Calculated properties

AuK3Na2O2Te (P-4m2), +2% (001) biaxial strain, out-of-plane dimension fixed
functional: HLE17
hole mass (harmonic mean over directions): 1.643 m_e

C4H20B4Cl2N2O6 (P-1), under 3 GPa pressure
functional: r2SCAN+rVV10
volume: 8 Å³/atom